{"formula": "ordered InP0.4As0.6", "sg": "Imm2", "xc": "PET-MAD-S 1.6 (machine-learned potential)", "elastic Debye temperature θ_D [K]": 248.0}